First-principles data

[DFT-HSE06] Si-I, substitutional rhenium (Re_Si), S = 1 center with charge +1, pseudo-T_d symmetry (remark: a mean over unlike nuclei or directions): N↑ − N↓ summed over all Re atoms = 1.72 electrons, N↑ − N↓ summed over all Si atoms = 0.28 electrons